Calculated properties

When a top Al atom (originally bonded to 5 F) carrying 1 DME (DME = 1,2-dimethoxyethane) on α-AlF3(01-12) at its fivefold-coordinated site (1.92 nm² cell) is calculated with r2SCAN+rVV10, the Bader charge of the Al atom is 2.66 e, the total Bader charge of the ligands is 0.09 e, the outward displacement of the Al atom is 0.24 Å, the length of the Al atom's shortest bond to the surface is 1.76 Å and the number of the Al atom's remaining bonds to the surface is 5. We ran r2SCAN+rVV10 on the point defect Al_{Zn} in ordered Mg0.5Zn0.5Se (P-4m2, #115) (an ordered alloy) and found that its Bader charge of the Al atom (defect charge +1) is 2.26 e.